Computed values

Crystal, Space group, System, Method, Conduction-band effective mass [m0]
YHBrI, "P-3m1, #164", "2D slab, 3 monolayers", HSE06+D3, 1.15